Computed values

DFT-PBEsol predicts that wz-AlN with a cation-site Y concentration of 8.33% ((0001)-oriented film at -3% biaxial strain, single Al$_{44}$Y$_{4}$N$_{48}$ special quasirandom structure, monodomain) (remark: not checked against measurements) has an e33 piezoelectric coefficient of 1.18 C m⁻², an e31 piezoelectric coefficient of -0.82 C m⁻², an e15 piezoelectric coefficient of -0.61 C m⁻² and a clamped-film piezoelectric coefficient e$_{31}$,f of -1.21 C m⁻². r2SCAN+rVV10 gives wurtzite AlN with Sr on 8.33% of the cation sites and Sn on 8.33% of the cation sites (stress-free, one quasi-random Al40Sr4Sn4N48 cell, single domain) (remark: not checked against measurements) an e33 piezoelectric coefficient of 1.32 C m⁻², an e31 piezoelectric coefficient of -0.54 C m⁻², an e15 piezoelectric coefficient of -0.41 C m⁻² and a clamped-film piezoelectric coefficient e$_{31}$,f of -0.99 C m⁻². DFT-PBEsol gives wz-GaN with a cation-site Sc concentration of 8.33% ((0001)-oriented film at -1% biaxial strain, single Ga$_{44}$Sc$_{4}$N$_{48}$ special quasirandom structure, monodomain) (remark: not checked against measurements) an e33 piezoelectric coefficient of 0.78 C m⁻², an e31 piezoelectric coefficient of -0.54 C m⁻², an e15 piezoelectric coefficient of -0.34 C m⁻² and a clamped-film piezoelectric coefficient e$_{31}$,f of -0.77 C m⁻². DFT (LDA) gives w-AlN with 50% Sc on the cation sublattice, ordered as complete columns parallel to c (Al$_{24}$Sc$_{24}$N$_{48}$ supercell, zero stress, monodomain) (remark: functionals disagree widely) an e33 piezoelectric coefficient of 5.08 C m⁻². DFT-PBEsol predicts that wurtzite ZnO with Mg on 16.7% of the cation sites ((0001) film at 0% biaxial strain, one quasi-random Zn40Mg8O48 cell, single domain) (remark: not checked against measurements) has an e33 piezoelectric coefficient of 1.30 C m⁻², an e31 piezoelectric coefficient of -0.64 C m⁻², an e15 piezoelectric coefficient of -0.48 C m⁻² and a clamped-film piezoelectric coefficient e$_{31}$,f of -1.31 C m⁻². r2SCAN+rVV10 predicts that wurtzite GaN with Zn on 12.5% of the cation sites and Si on 12.5% of the cation sites (stress-free, one quasi-random Ga36Zn6Si6N48 cell, single domain) (remark: not checked against measurements) has an e33 piezoelectric coefficient of 0.74 C m⁻², an e31 piezoelectric coefficient of -0.43 C m⁻², an e15 piezoelectric coefficient of -0.30 C m⁻² and a clamped-film piezoelectric coefficient e$_{31}$,f of -0.62 C m⁻². DFT-r2SCAN gives polar orthorhombic (Pca21) ZrO2 with N on 3.12% of the anion sites and H on 3.12% of the anion sites (mechanically free, Zr$_{32}$O$_{60}$N$_{2}$H$_{2}$ cell, monodomain, long axis as 1, polarization as 3, sign of P taken from the fluorite reference) (remark: not checked against measurements) an e33 piezoelectric coefficient of -1.05 C m⁻², an e31 piezoelectric coefficient of -1.72 C m⁻², an e32 piezoelectric coefficient of -1.74 C m⁻², an e15 piezoelectric coefficient of -0.26 C m⁻² and an e24 piezoelectric coefficient of 0.66 C m⁻². r2SCAN+rVV10 predicts that the polar Pca2₁ phase of ZrO$_{2}$ with 3.12 cat.% Sr and compensating vacancies on 1.56% of O sites ((111) layer strained biaxially by -2%, random alloy modelled by a single Zr$_{31}$SrO$_{63}$ SQS, no domain walls, long axis as 1 and polarization direction as 3, fluorite taken as the nonpolar reference) (remark: not checked against measurements) has an e33 piezoelectric coefficient of -2.30 C m⁻², an e31 piezoelectric coefficient of -1.25 C m⁻², an e32 piezoelectric coefficient of -2.27 C m⁻², an e15 piezoelectric coefficient of -0.16 C m⁻² and an e24 piezoelectric coefficient of 0.67 C m⁻². DFT-r2SCAN gives HfO$_{2}$:(Al,F) in the polar Pca2₁ phase, 3.12% cation-site Al and 1.56% anion-site F (zero external stress, one Hf$_{31}$AlO$_{63}$F SQS supercell, one domain, index 1 for the long axis and 3 for the polar axis, pointing along P relative to fluorite) (remark: not checked against measurements) an e33 piezoelectric coefficient of -1.32 C m⁻², an e31 piezoelectric coefficient of -2.14 C m⁻², an e32 piezoelectric coefficient of -1.54 C m⁻², an e15 piezoelectric coefficient of -0.40 C m⁻² and an e24 piezoelectric coefficient of 0.58 C m⁻². DFT (LDA) gives wz-GaN with a cation-site Nd concentration of 4.17% (zero stress, single Ga$_{46}$Nd$_{2}$N$_{48}$ SQS, monodomain state) (remark: not checked against measurements) an e33 piezoelectric coefficient of 0.89 C m⁻², an e31 piezoelectric coefficient of -0.48 C m⁻², an e15 piezoelectric coefficient of -0.35 C m⁻² and a clamped-film piezoelectric coefficient e$_{31}$,f of -0.73 C m⁻². DFT-PBEsol gives wurtzite-structure AlN containing 8.33 at.% gallium and 8.33 at.% lutetium relative to total cations (zero stress, single Al$_{40}$Ga$_{4}$Lu$_{4}$N$_{48}$ SQS, monodomain state) (remark: not checked against measurements) an e33 piezoelectric coefficient of 1.61 C m⁻², an e31 piezoelectric coefficient of -0.61 C m⁻², an e15 piezoelectric coefficient of -0.35 C m⁻² and a clamped-film piezoelectric coefficient e$_{31}$,f of -1.19 C m⁻². r2SCAN+rVV10 gives wurtzite AlN with zirconium substituted on 6.25% of cation sites and a compensating cation-vacancy concentration of 2.08% of cation sites ((0001)-oriented film at +2% biaxial strain, single Al$_{44}$Zr$_{3}$N$_{48}$ special quasirandom structure, monodomain) (remark: not checked against measurements) an e33 piezoelectric coefficient of 2.47 C m⁻², an e31 piezoelectric coefficient of -0.51 C m⁻², an e15 piezoelectric coefficient of -0.15 C m⁻² and a clamped-film piezoelectric coefficient e$_{31}$,f of -1.53 C m⁻². DFT-HSE06 predicts that the polar Pca2₁ phase of ZrO$_{2}$ with 12.5 cat.% Yb and compensating vacancies on 3.12% of O sites (zero external stress, one Zr$_{28}$Yb$_{4}$O$_{62}$ SQS supercell, one domain, index 1 for the long axis and 3 for the polar axis, pointing along P relative to fluorite) (remark: not checked against measurements; the polar phase is strongly distorted; functionals disagree widely) has an e33 piezoelectric coefficient of -0.22 C m⁻². DFT (LDA) gives the polar Pca2₁ phase of ZrO$_{2}$ with 3.12 cat.% Ba and compensating vacancies on 1.56% of O sites ((111) layer strained biaxially by +2%, random alloy modelled by a single Zr$_{31}$BaO$_{63}$ SQS, no domain walls, long axis as 1 and polarization direction as 3, fluorite taken as the nonpolar reference) (remark: not checked against measurements) an e33 piezoelectric coefficient of -1.51 C m⁻², an e31 piezoelectric coefficient of -1.56 C m⁻², an e32 piezoelectric coefficient of -1.90 C m⁻², an e15 piezoelectric coefficient of -0.29 C m⁻² and an e24 piezoelectric coefficient of 0.71 C m⁻². r2SCAN+rVV10 gives wurtzite-structure AlN containing 4.17 at.% magnesium and 4.17 at.% tin relative to total cations (zero stress, single Al$_{44}$Mg$_{2}$Sn$_{2}$N$_{48}$ SQS, monodomain state) (remark: not checked against measurements) an e33 piezoelectric coefficient of 1.54 C m⁻², an e31 piezoelectric coefficient of -0.61 C m⁻², an e15 piezoelectric coefficient of -0.34 C m⁻² and a clamped-film piezoelectric coefficient e$_{31}$,f of -1.06 C m⁻². DFT-r2SCAN predicts that the polar Pca2₁ phase of ZrO$_{2}$ with 6.25 cat.% Y and compensating vacancies on 1.56% of O sites ((111) layer strained biaxially by 0%, random alloy modelled by a single Zr$_{30}$Y$_{2}$O$_{63}$ SQS, no domain walls, long axis as 1 and polarization direction as 3, fluorite taken as the nonpolar reference) (remark: not checked against measurements) has an e33 piezoelectric coefficient of -1.23 C m⁻², an e31 piezoelectric coefficient of -1.48 C m⁻², an e32 piezoelectric coefficient of -1.71 C m⁻², an e15 piezoelectric coefficient of -0.22 C m⁻² and an e24 piezoelectric coefficient of 0.72 C m⁻².